At the r²SCAN level, ilmenite-type CuVO3 (R-3) shows a ρ of 5.47 g/cm3, an energy above the lowest-energy combination of other phases of -4 meV/atom and an atomisation energy per atom of 5.33 eV per atom.

At the r2SCAN+rVV10 level, AgAuBr3Cl (C2) shows a ρ of 6.00 g/cm3, an energy above the lowest-energy combination of other phases of -1 meV/atom and an atomisation energy per atom of 2.49 eV per atom.